Simulation summary

| formula | system | theory | principal ¹³C hyperfine value (smallest in size) [MHz] | principal ¹³C hyperfine value (middle in size) [MHz] | principal ¹³C hyperfine value (largest in size) [MHz] | core-polarization part of the isotropic ¹³C hyperfine coupling [MHz] |
|---|---|---|---|---|---|---|
| 4H-SiC | silicon-on-carbon antisite defect next to a vacant carbon site, 4H polytype, charge +1, spin 1/2, on the quasi-cubic site of C and the quasi-cubic site of C, about C1 symmetry, nucleus: C with 4 Si at 1.84 to 1.91 Å, 1.84 Å from the atom with the most spin | HSE06 hybrid DFT | 12.0 | 12.1 | 22.6 | -3.17 |